We ran GGA-PBEsol on tetragonal B2NP in P-4m2, No. 115 and found that its mh* (harmonic average over directions) is 0.297 m_e, its G_Hill is 211.6 GPa, its Young's modulus E in the Hill approximation is 489.5 GPa, its stiffness matrix element C11 is 522.8 GPa and its stiffness matrix element C12 is 54.67 GPa.
When rhombohedral Zn4SSe2Te in R3m, No. 160 is calculated with AM05, the computed E_gap is 0.44 eV.
We ran GGA-PBEsol on tetragonal NiAu2Zn in I-4m2, No. 119 and found that its lowest zone-centre optic mode frequency (negative when imaginary) is 113.3 cm^-1, its phonon-limited in-plane resistivity ρab at 300 K is 7.682 μΩ-cm, its c-axis electron-phonon resistivity at 300 K is 3.609 μΩ-cm, its λ is 0.167 and its electronic mean free path at T = 300 K is 19.12 nm.
We ran r²SCAN on tetragonal CaTi2Ir2 in I4/mmm, No. 139 and found that its volume is 19.4 A^3/atom.
When tetragonal Nb2PtAu in P4/mmm, No. 123 is calculated with HSEsol+SOC, the volume is 16.1 A^3/atom.
When cubic AlVO4 in F-43m, No. 216 (P = 1.5 GPa) is calculated with r²SCAN, the volume is 20.7 A^3/atom.
We ran HSE on rhombohedral InGa4PAs4 in R3m, No. 160 ((0001) biaxial strain, ε = +0.75%) and found that its volume is 23.8 A^3/atom.
When trigonal BaSrAg2P2 in P-3m1, No. 164 is calculated with r2SCANh, the computed E_gap is 0.84 eV.
When rhombohedral Pb5SSe3Te in R3m, No. 160 is calculated with GGA-PBEsol (remark: doubtful: the gap is so narrow that the bands may be inverted), the mh* (harmonic average over directions) is 0.102 m_e.
We ran r²SCAN on BaSr3Mg2As4 in Cm and found that its avg. distance from As to its 2 NNs is 2.751 Å.
We ran r²SCAN on rhombohedral Mg4SnSe2Te3 in R3m, No. 160 ((0001) biaxial strain, ε = +1%) and found that its perpendicular strain ε⊥ along the (0001) normal is -0.687 %.
When HfNb3Zn4 in I4/mmm is calculated with sX-LDA, the electronic density of states near the Fermi level (within about 0.2 eV) is 0.458 states/eV per atom.